{"formula": "Zn7Ge(SH)12F4", "sg": "C2", "xc": "r2SCAN meta-GGA", "E_ST(h⁺) [eV]": 1.08, "ε_STH − ε_VBM [eV]": 2.43}